Computed values

A 2D sheet of GeSSe was studied in HSEsol, where its calculated energy band gap equals 0.55 eV. ordered Sn<sub>0.125</sub>Si<sub>0.375</sub>Ge<sub>0.5</sub> (No. 215) (+1% biaxial strain parallel to (001)) was studied in HSE06@PBE, where its calculated energy band gap equals 0.63 eV. In<sub>4</sub>Sb<sub>2</sub>STe<sub>8</sub> (No. 12) was studied in HSE06 hybrid DFT, where its calculated energy band gap equals 0.00 eV. Within DFT (PBEsol), a 2D sheet of GeSb<sub>2</sub>SeTe<sub>3</sub> (under an in-plane biaxial strain of +0.5%) is found to have a calculated energy band gap of 0.17 eV.